First-principles data

- amorphous SiO$_{2}$ film surface with an areal OH density of 4.1/nm², reaction Ru(acac)2(CO)2 → Ru(acac)2(CO)* + CO (Ru(acac)2(CO)2 = bis(acetylacetonato)dicarbonylruthenium) at a full inhibitor layer of acetic acid (bound by AcOH + OH* → C2H3O2* + H2O; 3.4 per nm²), slab cell with a surface area of 1.45 nm²: r2SCAN+rVV10 (remark: not checked against measurements; one patch of a glass that a learned potential made; the slab has a lower form) reaction energy from the separated reactants to the adsorbed products 1.03 eV
- reaction RuCp(CO)* → Ru(Cp)* + CO* on Ru(10-15): harmonic transition-state theory on optB88-vdW//rev-vdW-DF2 (remark: the same calculation in rev-vdW-DF2 missed its lab check on barriers) log10 of the forward rate constant in s⁻¹ at 200 °C 10.2, log10 of the forward rate constant in s⁻¹ at 300 °C 10.7, log10 of the forward rate constant in s⁻¹ at 400 °C 11.1, log10 k$_{b}$ (s⁻¹ per site, unit coverages) at 300 °C 10.1
- elementary step Al(CH$_{3}$)ClI* → Al(CH$_{3}$)I* + Cl* on the Al-terminated (110) surface of γ-TiAl: rev-vdW-DF2 (remark: this method missed its lab check) intrinsic activation energy of the surface step, from the adsorbed reactant 0.20 eV, apparent activation energy relative to the gas-phase reactant -1.62 eV
- amorphous In-Ga-Zn oxide (In:Ga:Zn = 1:3:2), O atom (bonded to 1 In and 2 Zn; 3.47 Å from the defect) at an O vacancy holding one H (charge +1; as H on metal; the missing O was bonded to 1 In and 2 Ga; nearest metals Ga at 1.9 Å, Ga at 1.9 Å, In at 2.7 Å, Zn at 3.4 Å and In at 3.5 Å): r2SCAN (remark: such values missed their lab check; a learned potential made the glass) ¹⁷O C_Q 6.14 MHz, quadrupolar asymmetry parameter η$_{Q}$ 0.52
- the 180° domain wall on (010) in polar orthorhombic (Pca21) HfO2, with the tetragonal pattern reversed and the polar layers shifted by half a cell, at -1% biaxial strain across the polar axis: r2SCAN (remark: not checked against measurements) difference in polarization between the two sides of the wall, O staying in its cation tetrahedron 110.9 μC/cm²
- the gas-phase reaction Si(NCO)4 + NH3 → Si(NCO)3(NH2) + HNCO: transition-state theory on PBE0-D3(BJ) (remark: not checked against measurements; the barrier from the reactants' complex may be much higher) log10(k′/s⁻¹), with k′ the pseudo-first-order rate constant at 100 Pa co-reactant and 200 °C -9.1, log10(k′/s⁻¹), with k′ the pseudo-first-order rate constant at 100 Pa co-reactant and 300 °C -7.2, log10(k′/s⁻¹), with k′ the pseudo-first-order rate constant at 100 Pa co-reactant and 400 °C -5.9
- h-BN (P6$_{3}$/mmc), substitutional Pd impurity at the B site: DD-RSH-CAM (remark: less sure for a partly filled d or f shell) (+/0) CTL above the VBM 1.88 eV, (+/0) CTL below the CBM 4.85 eV, (0/−) CTL above the VBM 3.39 eV, (0/−) CTL below the CBM 3.34 eV, (−/2−) CTL above the VBM 5.12 eV, (−/2−) CTL below the CBM 1.61 eV
- gaseous GeH2Cl, name: chlorogermyl radical: ωB97M-V without VV10//ωB97X-D3(BJ) (remark: not checked against measurements) mean electronic polarisability at zero frequency 7.27 Å^3
- gas-phase dissociation SiEt(NMe2)2 → SiEt(NMe2) + NMe2: r2SCAN-D4//ωB97X-D3(BJ) (remark: not checked against measurements) D_0 2.28 eV
- clean Si(001)-(2×1) under −1.5% biaxial strain, reaction GeH4(g) → GeH3* + H* (dissociative adsorption) at the two atoms of one dimer (bare Si and bare Si), lateral cell area of 2.29 nm²: rev-vdW-DF2//r2SCAN+rVV10 (remark: not checked against measurements) adsorption energy prior to reaction, negative for binding -0.41 eV, reaction energy ΔE, separated reactants → product -2.15 eV
- α-GeSe (Pnma), Cl on Se's site: HSE06 minimum Cl–Ge interatomic distance in charge state +1 2.49 Å, distance of the Cl atom from the lattice site, charge +1 0.23 Å, minimum Cl–Ge interatomic distance in charge state -1 2.37 Å, distance of the Cl atom from the lattice site, charge -1 0.20 Å
- cubic Al (Fm$\bar{3}$m), (111) cleavage with Cu replacing Al atoms at the fracture plane, Cu areal density 3.63 nm⁻², i.e. 1 per 4 in-plane primitive cells, uncharged cell, interlayer spacing 2.30 Å at the cut: r2SCAN unrelaxed E$_{sep}$ (opening δ = 2.2 Å) 1.782 J/m2, unrelaxed W$_{sep}$ at large separation 1.982 J/m2
- freestanding (110)-oriented tetragonal ZrO$_{2}$ (P42/nmc) thin film with a thickness of 6 cation layers, top and bottom surfaces each with 1 NH$_{3}$ added per 26 Å², Miller indices of the 3.6 × 3.6 × 5.2 Å cell: r2SCAN on r2SCAN+rVV10 geometries (remark: not checked against measurements; it may have no barrier to the lower form; only metastable) γ$_{surf}$ (mean of both faces, relative to the crystal and free NH3 at 0 K) 1.27 J/m2, ΔE vs. bulk m-phase (P21/c) and free NH$_{3}$ at 0 K 428.2 meV per cation, adsorption energy per NH$_{3}$ relative to the bare film (negative if favorable) -1.004 eV
- rutile SnO$_{2}$, substitutional Ta impurity at the Sn site, in the q = +1 charge state: r2SCAN Ta self-force constant along the softest principal axis 21.4 eV/Å², Ta self-force constant in the principal direction of intermediate stiffness 26.6 eV/Å², Ta self-force constant along the stiffest principal axis 34.9 eV/Å²
- the gas-phase dissociative electron attachment e⁻ + FeCpCl(CO)2 → FeCpCl(CO)⁻ + CO: r2SCAN-D4//ωB97X-D3(BJ) (remark: not checked against measurements; a ground state's spin is unsure) 0 K thermochemical threshold energy -0.22 eV
- gas-phase reaction Zn(nPr)Cl → ZnCl + nPr: ωB97M(2)//PBE0-D3(BJ) (remark: the same calculation in ωB97M-V missed its lab check) BDE_298 300.2 kJ/mol
- fluorine incorporated in place of oxygen in an amorphous In-Ga-O network (In-to-Ga ratio of 3 to 1), in place of an O atom that had three In neighbors at 2.14, 2.19 and 2.28 Å, Fermi level at the bottom of the conduction band, with 1/2 F$_{2}$ and 1/2 O$_{2}$ as references: HSE06 (remark: a learned potential made the glass; not checked against measurements; one site in one model) defect formation energy, q = +1 -1.61 eV
- the aqueous cleavage of the Si-O bond of Si(OH)2F-OSiH3 (a cluster model of SiO2) by OH⁻ with N(CH3)4⁺, 3 further explicit waters, etchant at 1 mol/L, its parts already together, associative path: r2SCAN-D4/SMD//B3LYP-D4 (remark: this method missed its lab check) Gibbs free energy of association of the separated reactants into the reactant complex at 25 °C -34.1 kJ/mol, ΔG‡(TS1) relative to separated reactants (Si–O formation + 2 H transfers, 25 °C) 17.2 kJ/mol, Gibbs free energy of the intermediate (adduct) relative to the separated reactants at 25 °C -27.1 kJ/mol, ΔG of TS2 vs. separated reactants (Si–O cleavage, 25 °C) 5.8 kJ/mol, ΔG of the product complex vs. separated reactants (25 °C) -42.9 kJ/mol
- bare Ge(100), with buckled dimers (p(2×2)), N atom (in C3H8N; bonded to 2 C, and to Ge of the surface) of the adsorbed product of the step Hf(NEtMe)4 → Hf(NEtMe)3* + NEtMe*, coverage 0.78 per nm²: HSE06 ΔSCF on r2SCAN+rVV10 geometries (remark: its lab check passed, but had no case like this; the product may have lower forms) N 1s XPS binding energy referred to the vacuum level of the surface before adsorption and calibrated to a single measured peak 402.40 eV
- gaseous BCpCl2⁺, doublet, cation of: dichloro(cyclopentadienyl)borane: ωB97X-D3(BJ) zero-point vibrational energy (ZPVE) 2.457 eV
- orthorhombic CaPdIn (Pnma), structure optimized with r2SCAN, axes chosen so that c > a > b: PBEsol + Boltzmann transport with a constant mean free path (remark: not checked against measurements) transverse Lorentz-force magnetoresistance Δρ/ρ (mean over three axes, B × MFP = 100 T nm) 3.5 %, transverse Lorentz-force magnetoresistance Δρ/ρ (mean over three axes, B × MFP = 1000 T nm) 67 %, three-axis-averaged longitudinal orbital magnetoresistance at Bλ = 100 T·nm 1.8 %, three-axis-averaged longitudinal orbital magnetoresistance at Bλ = 1000 T·nm 26 %
- isolated neutral F–Br atom pair, lowest state found, E(AB) − E(A) − E(B): scalar-relativistic r2SCAN (remark: not checked against measurements) V(r = 0.15 Å) 10464.9 eV, V(r = 0.2 Å) 6061.0 eV, V(r = 0.25 Å) 3887.2 eV, V(r = 0.3 Å) 2561.5 eV, V(r = 0.35 Å) 1740.1 eV, V(r = 0.4 Å) 1218.7 eV
- bare (110) face of molybdenum, reaction AlMe2(OiPr) → AlMe2* + OiPr* (AlMe2(OiPr) = isopropoxodimethylaluminium), slab cell with a surface area of 1.12 nm²: r2SCAN+rVV10 (remark: other bonds change too) q$_{B}$(reacting Al, TS) from Bader charge analysis 1.71 e, q$_{B}$(reacting O, TS) from Bader charge analysis -1.23 e
- 2H-stacked WS$_{2}$ (P63/mmc) in which tantalum substitutes for 4.17% of the tungsten atoms (impurity density 7.7×10²⁰ cm⁻³), bulk layered material, ordered neutral dopants, lattice constants fixed at pristine r2SCAN+rVV10 values, SOC neglected: TASK on r2SCAN+rVV10 geometries (remark: the same calculation in HSE06 missed its lab check) optical effective mass m*$_{opt}$ (undoped host, rigid bands, same hole concentration) 0.760 m_e, unscreened free-carrier plasma energy from rigid emptying of the undoped host's valence bands to the same hole concentration 1.18 eV
- ring species cyclo[CH(CH$_{2}$CH$_{3}$)CH$_{2}$CH$_{2}$CH$_{2}$CH$_{2}$] adsorbed on Si-terminated IrSi(011), axes ordered b < a < c: detailed balance with unit sticking on r2SCAN+rVV10//rev-vdW-DF2 (remark: the same calculation in rev-vdW-DF2 missed its lab check on binding energies) log10 k$_{des}$ (s⁻¹) at 200 °C 9.1, log10 k$_{des}$ (s⁻¹) at 300 °C 10.4, log10 k$_{des}$ (s⁻¹) at 400 °C 11.3
- a Si dangling bond (backed by two C and one N) near the interface of nitrided SiO2 on 4H-SiC(11-20), 0.6 Å into the 4H-SiC from interface 2, total charge 0, reaction: Si-H → H in one of that atom's back bonds: RPBE (remark: one path at one site in one model; the same calculation in HSE06 missed its lab check) activation barrier in the forward direction 2.93 eV, E$_{TS}$ − E$_{FS}$ 0.40 eV, reaction energy 2.53 eV
- polar orthorhombic (Pca21) Hf0.5Zr0.5O2 with Gd on 6.25% of the cation sites and compensating vacancies on 1.56% of the O sites, (001) film at -1% biaxial strain, one quasi-random Hf15Zr15Gd2O63 cell: r2SCAN+rVV10 mean net Bader charge of Gd 2.19 e, mean net Bader charge of Hf 2.72 e, mean net Bader charge of Zr 2.68 e, mean net Bader charge of O -1.36 e
- amorphous Ta$_{2}$O$_{5}$ film surface with an areal OH density of 4.7/nm², HfCl4 adsorbed on a full inhibitor layer of trimethoxy(propyl)silane (bound by Si(nPr)(OMe)3 + H* → SiC5H13O2* + CH4O; 1.6 per nm²), slab cell with a surface area of 1.27 nm²: rev-vdW-DF2//r2SCAN+rVV10 (remark: not checked against measurements; one patch of a glass that a learned potential made; the slab has a lower form) adsorption energy for molecular (undissociated) adsorption, negative if favorable -1.26 eV
- H-loss step CH$_{3}$CH$_{2}$CH$_{2}$* → CH$_{3}$CH$_{2}$CH* + H* on the ScSi(010) slab (Sc/Si-terminated, bulk cell edges c < a < b): r2SCAN+rVV10//rev-vdW-DF2 (remark: the same calculation in rev-vdW-DF2 missed its lab check; the program warned about an electronic state) intrinsic activation energy of the surface step, from the adsorbed reactant 1.81 eV
- bixbyite In$_{2}$O$_{3}$ (Ia$\bar{3}$), substitutional Er impurity at the In site, Wyckoff 24d, CN = 6 (O), d$_{avg}$ = 2.19 Å: HSE06 (remark: this charge state isn't settled) minimum Er–O interatomic distance in charge state +2 2.19 Å, distance of the Er atom from the lattice site, charge +2 0.20 Å, minimum Er–O interatomic distance in charge state 0 2.20 Å, distance of the Er atom from the lattice site, charge 0 0.01 Å
- gaseous MoOCl⁻, anion of: chlorooxomolybdenum: ωB97M-V//ωB97X-D3(BJ) (remark: a ground state's spin is unsure) ground-state multiplicity 3
- melt-quenched amorphous InGaZnO$_{4}$ (quench rate 3 K/ps), Ga atom (bonded to 5 O; 3.42 Å from the defect) at an O vacancy (charge +2; the missing O was bonded to 3 In and 1 Zn; nearest metals In at 2.2 Å, In at 2.3 Å, In at 2.6 Å, Zn at 2.7 Å and Ga at 3.1 Å): LAK on r2SCAN geometries (remark: such values missed their lab check; a learned potential made the glass; the sign means little, as η is near 1) ⁷¹Ga NMR quadrupolar coupling parameter C_Q 22.1 MHz